compound & symmetry & case & functional & remark & result \\
\hline
Si(001) under nitrided SiO$_{2}$ & - & Si dangling bond (backed by three Si, a centre of the Pb family) near the interface, 1.0 angstroms inside the silicon from interface 1 & HISS & one site in one model; one charge is only metastable; the same calculation in HSE06 failed its lab check & (+1/0) charge transition level above the Si VBM -0.14 eV \\
2H-WS2 & P63/mmc & interstitial H, 2H polytype, at the measured lattice, charge -1 & r²SCAN & such values missed their lab check, which had only other elements & mean initial-state S 2p binding energy shift of 2 atoms at 3.6 Å from the defect centre, relative to the pristine crystal -0.39 eV; initial-state S 2p core-level shift ΔE$_{B}$ with respect to the perfect crystal for the atom at 3.7 Å from the defect centre -0.19 eV; initial-state W 4f core-level shift ΔE$_{B}$ with respect to the perfect crystal for the atom at 3.8 Å from the defect centre -0.18 eV; mean initial-state W 4f binding energy shift of 2 atoms at 4.1 Å from the defect centre, relative to the pristine crystal -0.18 eV; initial-state W 4f core-level shift ΔE$_{B}$ with respect to the perfect crystal for the atom at 4.2 Å from the defect centre -0.90 eV; initial-state S 2p core-level shift ΔE$_{B}$ with respect to the perfect crystal for the atom at 4.4 Å from the defect centre -0.45 eV \\
amorphous indium gallium zinc oxide with an atomic ratio of In:Ga:Zn = 2:1:2 & - & O atom (bonded to 1 In, 1 Ga and 1 Zn; 2.77 Å from the defect) at an O vacancy (charge 0; the missing O was bonded to 2 In, 1 Ga and 1 Zn; nearest metals Zn at 1.5 Å, In at 1.9 Å, Ga at 2.5 Å, In at 2.6 Å and Zn at 3.1 Å) & r²SCAN & not checked against measurements; a learned potential made the glass; with the core hole its sign may differ & O 1s BE shift (initial state only) vs. mean O BE of the defect-free film -0.07 eV; initial-state contribution to the O 1s binding energy shift, referenced to the same atom with no defect present 0.27 eV \\
orthorhombic ZrAl & Cmcm & Zr interstitial ($\mathrm{Zr_{i}}$) & r²SCAN + transition-state theory with r²SCAN vibrations & this method missed its lab check on diffusion in compounds; its lowest form is Zr on Al's site plus Al interstitial & log10 of the defect diffusion coefficient along the c axis in cm²/s at 300 °C -10.7 \\
samarium-doped Hf$_{0.5}$Zr$_{0.5}$O$_{2}$ in the polar Pca2_1 phase, Sm on 12.5% of cation sites with compensating V_O on 3.12% of O sites & - & fully relaxed, single Hf$_{14}$Zr$_{14}$Sm$_{4}$O$_{62}$ SQS & PBEsol & not checked against measurements; the polar phase is strongly distorted & mean optical dielectric constant 5.20 \\
clean (110) surface of tungsten & - & reaction MoO2Cl2 → MoO2Cl* + Cl* at a full inhibitor layer of 3-hexyne (bound by hexyne → C6H9* + ½ H2; 3.4 per nm²), simulation cell cross-section 1.48 nm² & rev-vdW-DF2//r²SCAN+rVV10 & not checked against measurements; the top may be a constrained point on the way into the layer & transition-state level, with the zero of energy at the separated reactants 0.12 eV \\
surface reaction Ir(CO)$_{2}$_ads → Ir(CO)_ads + CO_ads over Ir(111) & - & - & r²SCAN+rVV10//rev-vdW-DF2 & this method puts whole depositions too far uphill & ΔE$_{r}$ (each adsorbed species calculated separately) -0.11 eV \\
Si(100)-(2×1), with one H on each dimer atom & - & C atom (in C7H7O; bonded to 2 H, O and C) of reacted benzaldehyde (turned into C7H7O (with H from the slab, on Si)), coverage 0.85 per nm² & PBEsol ΔSCF on r²SCAN+rVV10 geometries & its lab check passed, but had no case like this; other products may be lower & E$_{B}$(C 1s) (adsorbate-free surface E$_{vac}$ = 0, calibrated to one experimental line) 290.93 eV \\
monoclinic (P21/c) HfO2 with Al on 12.5% of the cation sites and compensating vacancies on 3.12% of the O sites & - & clamped to the polar phase's (111) plane at +2% biaxial strain, in its own lowest orientation, one quasi-random Hf28Al4O62 cell & r²SCAN & not checked against measurements; the monoclinic phase is strongly distorted & shortest axis of the pseudocubic unit cell 5.065 Å; length of the middle pseudocubic axis 5.152 Å; largest pseudocubic lattice parameter 5.451 Å \\
gas-phase dissociative ionization e⁻ + SnMe2I → SnMe2⁺ + I + 2 e⁻ & - & - & ωB97M-V//ωB97X-D3(BJ) & not checked against measurements & thermodynamic threshold energy at 0 K 9.41 eV \\
cubic Cu & Fm$\bar{3}$m & Ru solute atom at the (100) surface, (9 $\bar{1}$ 1) vicinal slab, no reconstruction, steps ∥ [011], terraces 11.4 Å across, 1 Ru/7.6 Å of step, Ru-for-Cu substitution at the step edge & PBEsol & - & local magnetic moment on Ru 0.6 μB \\
amorphous-phase InGaZnO$_{4}$ & - & Zn atom (neighbours O at 1.92, 1.93 and 2.02 Å; H at 1.87 Å; nearest metal Ga at 2.93 Å; 1.87 Å from the defect) at an O vacancy holding one H (charge +1; as H on metal; the missing O was bonded to 2 In and 2 Zn; nearest metals Zn at 1.9 Å, In at 2.0 Å, In at 2.4 Å, Zn at 2.5 Å and Zn at 3.8 Å) & r²SCAN & such values missed their lab check; a learned potential made the glass; the sign means little, as η is near 1 & ⁶⁷Zn NQCC (C_Q) -27.7 MHz; EFG asymmetry parameter η 0.97 \\
amorphous SiBCN with 8% H (modelled as Si28B24N54C8H10) & - & one triplet O2 molecule & PBE0-D3(BJ) on r²SCAN+rVV10 geometries & not checked against measurements; the glass is a bond-switching model; the search can miss sites where the gas takes an electron or reacts; for the intact gas, which may also react with the glass; may be too low, as a cell with no path isn't counted; in some cells counted from a lower form of the glass, or another electronic state may be lower, or the gas reacts beyond the saddle, or the gas is partly an ion, which semilocal DFT favours, or some of the gas's spin passes to the glass & diffusion energy barrier ΔE$_{diff}$ (top of the easiest pathway through the glass, with the lowest-energy site as zero), median value for 4 cells 1.47 eV \\
reaction Mo(CH2CHCH2)Cp(CO)2* → Mo(cyclo[CCHCHCHCH])(CH2CHCH2)(CO)2* + H* on Mo(110) precovered with 1.1 (Cp) per nm² & - & cell cross-section 1.75 nm^2 & harmonic transition-state theory on optB88-vdW//rev-vdW-DF2 & the same calculation in rev-vdW-DF2 missed its lab check on clean surfaces' barriers; it may split as it lands; may be too fast, as any rise to the separated fragments isn't counted & log10 of the forward rate constant in s⁻¹ at 200 °C 4.2; log10 of the forward rate constant in s⁻¹ at 300 °C 5.7; log10 of the forward rate constant in s⁻¹ at 400 °C 6.7 \\
methylated a-SiO$_{2}$ (SiOCH model) with 2.8 Si-CH$_{3}$ and 1.4 OH per nm² & - & bis(ethylcyclopentadienyl)ruthenium adsorbed on a full inhibitor layer of HCOOH (bound by HCOOH + OH* → CHO2* + H2O; 1.4 per nm²), less one molecule per cell,, simulation cell cross-section 1.45 nm² & transition-state theory on HSE06-D3(BJ)//r²SCAN+rVV10 & not checked against measurements; one patch of a glass that a learned potential made; the slab may have a lower form; with estimated vibrations & activation energy of non-dissociative desorption at 250 °C (Arrhenius) 0.65 eV; log10(k$_{des}$/s⁻¹) for molecular desorption at 150 °C 10.5; log10(k$_{des}$/s⁻¹) for molecular desorption at 250 °C 12.0; log10(k$_{des}$/s⁻¹) for molecular desorption at 350 °C 13.0 \\
HCHO on Co/Si-terminated CoSi(100) & - & - & rev-vdW-DF2 & - & shortest C–Co bond length between adsorbate and surface 1.94 Å; shortest O–Si bond length between adsorbate and surface 1.71 Å; maximum C–H bond distance in the adsorbate 1.13 Å; C–O bond length in the adsorbate 1.39 Å \\
t-phase ZrO$_{2}$ (space group P42/nmc) & - & pinned to the (011) surface mesh of the polar phase at +3% biaxial strain, own lowest-energy film orientation & r²SCAN+rVV10 & the tetragonal cell is distorted, and is tetragonal only on average & density (ρ) 5.845 g/cm3; effective frequency of the polar phonons 252 cm^-1 \\
amorphous Hf2Si2O5N2 & - & reaction Si-N + NH3 → Si-NH2 + H-N of one molecule with one Si-N bond, at one 1.78 Å bond picked for a low transition state, with the attacked Si bonded to 2 O and 2 N, and the leaving N to 1 Si and 3 Hf at angles of 98°, 112° and 136° to the bond & r²SCAN+rVV10 & this method missed its lab check on reaction energies; a learned potential made the glass; other bonds change too; the search is unsure in glasses with a metal & reaction free energy (25 °C, 1 bar of each gas) 0.11 eV; reaction free energy (400 °C, 1 bar of each gas) 0.74 eV; reaction free energy (900 °C, 1 bar of each gas) 1.54 eV \\
β-phase Ga$_{2}$O$_{3}$ (C2/m) doped on Ga sites to Si/(Si + Ga) = 1.67 at.% (6.3×10²⁰ Si atoms/cm³) & - & uncharged dopants in a regular array, each next to 4 oxygen atoms, r2SCAN lattice as before doping, SOC ignored & LAK on r²SCAN geometries & the same calculation in HSE06 missed its lab check & Burstein–Moss shift of the undoped host at the same electron concentration in the rigid-band approximation 0.828 eV; m*$_{opt}$ (undoped host, rigid bands, same electron concentration) 0.393 m₀; unscreened plasma frequency ħω_p (rigid-band model of the undoped host, same electron density) 1.49 eV \\
a-HfO$_{2}$ (6.7 OH/nm²) & - & reaction O-[C4H12NSi]* + HfCp2Me2 → O-Hf(C5H5)2Me* + [C4H12NSi]Me (HfCp2Me2 = bis(cyclopentadienyl)dimethylhafnium) at a full inhibitor layer of bis(dimethylamino)dimethylsilane (bound by SiMe2(NMe2)2 + H* → SiC4H12N* + C2H7N; 1.7 per nm²), less one molecule per cell,, simulation cell cross-section 1.19 nm² & r²SCAN+rVV10 & an unconfirmed saddle; one patch of a glass that a learned potential made; other bonds change too & partial charge of the reacting O atom at the transition state from Bader analysis -1.54 e; partial charge of the reacting Si atom at the transition state from Bader analysis 2.97 e; partial charge of the reacting Hf atom at the transition state from Bader analysis 2.21 e; partial charge of the reacting C atom at the transition state from Bader analysis -0.54 e \\
hexagonal Ru & P6$_{3}$/mmc & [1$\bar{2}$10] step (for a miscut toward (10$\bar{1}$0)) on the (10$\bar{1}$1) surface, vicinal surface: (30$\bar{3}$2), unreconstructed, step height: one layer, terrace width: 13.4 Å, terrace termination: short d$_{12}$, edge termination: 2nd lowest PBEsol energy, min. CN: 6 (Ru) & PBEsol & the same calculation in r2SCAN+rVV10 missed its lab check; depends on the convention for the terraces' area, here their perpendicular projection & energy to form one repeat length of step edge 815 meV; E$_{step}$ per unit length 303.5 meV/Å \\
amorphous Si4O5N2 & - & reaction Si-O + NH3 → Si-NH2 + H-O of one molecule with one Si-O bond, at one 1.61 Å bond picked as typical, with the attacked Si bonded to 3 O and 1 N, and the leaving O to 2 Si at an angle of 149° to the bond & r²SCAN+rVV10 & this method missed its lab check on reaction energies; a learned potential made the glass; other bonds change too & reaction free energy (25 °C, 1 bar of each gas) 2.25 eV; reaction free energy (400 °C, 1 bar of each gas) 2.90 eV; reaction free energy (900 °C, 1 bar of each gas) 3.72 eV \\
SiH(NMe2)3 adsorbed on hydroxylated anatase TiO2(001), with 4.7 terminal OH per nm² & - & coverage 0.78 per nm², reacted: its Si on 1 O, rearranged, and in the adsorbate 1 Si-H bond opened and 1 N-H bond formed, and in the surface 1 O-H bond opened and 1 O-H bond formed & r²SCAN+rVV10 & not checked against measurements; electrons probably enter the slab's conduction band, so it's sensitive to the cell and method; the real surface's reconstruction is left out; other products may be lower & reaction energy for chemisorption from the gas, with reaction at the surface (negative = exothermic) -1.45 eV \\
gaseous NiH(acac) & - & name: (acetylacetonato)hydridonickel & ωB97M-V//ωB97X-D3(BJ) & - & Ni 3d character of the added electron's orbital in the geometry-optimised anion 85 %; Ni 4s character of the added electron's orbital in the geometry-optimised anion 13 %; RMS radius of the excess-electron orbital in the relaxed anion 1.0 Å \\